First-principles data

[r²SCAN] Zn2SnO4 (P4122) with 12.5% of the Zn sites occupied by Ga (3.1×10²¹ cm⁻³), neutral impurity under periodic boundary conditions, site surrounded by 6 O, site-symmetry group 2, cell held at the undoped r2SCAN lattice, without spin-orbit coupling (remark: not checked against measurements; another form is close in energy, and other methods may prefer it): free electrons per dopant = 1
[HSE06 on r2SCAN geometries] F-43m AlP with [S_P] = 1.5×10²¹ cm⁻³ (6.25% of P sites), neutral dopants on a regular lattice, r2SCAN cell of the dopant-free crystal, SOC off (remark: not checked against measurements): free electrons per dopant = 1, computed band gap of the pristine host = 2.284 eV
[LAK on r2SCAN geometries] cubic ZnS (F-43m) with Cl on 3.12% of the S sites (8.0×10²⁰ cm⁻³), periodic array of neutral dopants, at the undoped r2SCAN lattice, no spin-orbit coupling (remark: not checked against measurements): free electrons per dopant = 1
[TASK on r2SCAN geometries] S-doped GaSb (F-43m, 2.7×10²⁰ cm⁻³, 1.56% of Sb sites substituted), neutral dopants in a periodic supercell, lattice constants fixed at the undoped r2SCAN+rVV10 values, without SOC (remark: not checked against measurements): free electrons per dopant = 1
[HSE06 on r2SCAN geometries] InN (P63mc) with Se on 6.25% of the N sites (2.0×10²¹ cm⁻³), periodic array of neutral dopants, at the undoped r2SCAN lattice, no spin-orbit coupling (remark: not checked against measurements): free electrons per dopant = 1, computed band gap of the pristine host = 0.668 eV
[r²SCAN] F-43m GaP with [Si_Ga] = 1.5×10²¹ cm⁻³ (6.25% of Ga sites), neutral dopants on a regular lattice, r2SCAN cell of the dopant-free crystal, SOC off (remark: not checked against measurements): free electrons per dopant = 1
[TASK on r2SCAN geometries] anatase TiO2 (I41/amd) with Sb on 3.12% of the Ti sites (9.1×10²⁰ cm⁻³), periodic array of neutral dopants, at the undoped r2SCAN lattice, no spin-orbit coupling (remark: not checked against measurements): free electrons per dopant = 1
[TASK on r2SCAN geometries] heavily P-doped ZnO (P6₃mc) at a doping level of 5.9×10²⁰ cm⁻³ (1.39% of Zn replaced), without spin-orbit coupling, r2SCAN cell size and shape kept as before doping, periodically spaced neutral dopants, local point group 3m (remark: not checked against measurements): free electrons per dopant = 3
[LAK on r2SCAN geometries] InGaZnO4 (R3m) with P on 11.1% of the Zn sites (1.4×10²¹ cm⁻³), crystal with Ga and Zn in separate layers, periodic array of neutral dopants, at the undoped r2SCAN lattice, site symmetry m, no spin-orbit coupling (remark: not checked against measurements; the host is distorted throughout the cell; another form is close in energy, and other methods may prefer it; one dopant per cell can't show mixed charge states): free electrons per dopant = 1
[LAK on r2SCAN geometries] F-43m BP with [Ge_B] = 2.7×10²¹ cm⁻³ (6.25% of B sites), neutral dopants on a regular lattice, r2SCAN cell of the dopant-free crystal, SOC off (remark: not checked against measurements): free electrons per dopant = 1
[TASK on r2SCAN geometries] Nb-doped cubic SrTiO3 (Pm-3m) with 3.7% of the Ti sites substituted (6.2×10²⁰ cm⁻³), neutral dopants on a regular lattice, r2SCAN cell of the dopant-free crystal, SOC off (remark: not checked against measurements; forms that distort the whole host were lower): free electrons per dopant = 1
[HSE06 on r2SCAN geometries] Sn-doped AlP (F-43m, 7.6×10²⁰ cm⁻³, 3.12% of Al sites substituted), neutral dopants on a regular lattice, r2SCAN cell of the dopant-free crystal, SOC off (remark: not checked against measurements): free electrons per dopant = 1, computed band gap of the pristine host = 2.285 eV
[TASK on r2SCAN geometries] Cl-doped CdTe (F-43m, 2.3×10²⁰ cm⁻³, 1.56% of Te sites substituted), neutral dopants in a periodic supercell, lattice constants fixed at the undoped r2SCAN+rVV10 values, without SOC (remark: not checked against measurements): free electrons per dopant = 1
[r²SCAN] F-43m BP with [C_B] = 2.7×10²¹ cm⁻³ (6.25% of B sites), neutral dopants on a regular lattice, r2SCAN cell of the dopant-free crystal, SOC off (remark: not checked against measurements): free electrons per dopant = 1